K3LaY2Te6 (C2/m) by HSEsol (remark: doubtful: it includes the strain energy of another functional's geometry) -> energy of mixing from KLaTe2 and KYTe2 in the R-3m structure 4.204 meV/atom
potassium lanthanum yttrium telluride (K₃La₂YTe₆) (C2/m, No. 12) by HSEsol (remark: doubtful: it includes the strain energy of another functional's geometry) -> energy of mixing from KLaTe2 and KYTe2 in the R-3m structure 4.349 meV/atom